monoclinic InCdAgS₃ in Cm
functional: HSE
net spin moment: 0.0 μB per atom